clean (0001) surface of ruthenium, C atom (bonded to O and Co, and to 3 Ru of the surface; one of 2 alike) of intact adsorbed CoCp(CO)2, adsorbed at a surface density of 0.99 × 10¹⁴ per cm² by r2SCAN ΔSCF on r2SCAN+rVV10 geometries (remark: its lab check passed, but had no case like this; at best metastable, as a reacted form is lower) → E_B(C 1s) (E_F = 0, calibrated to one experimental line) 285.26 eV